Simulation summary

Compound; System; Theory; Remark; Initial-state O 1s core-level binding energy shift relative to the O average in the defect-free film [eV]
InGaZnO4 (amorphous, low density, 4.75 g/cm³); O atom (neighbours Ga at 1.89 Å (which has 5 O), Zn at 1.97 Å (4 O), In at 2.04 Å (5 O)), quenched structure 7, no defects; r²SCAN; "not checked against measurements; a learned potential made the glass"; -0.33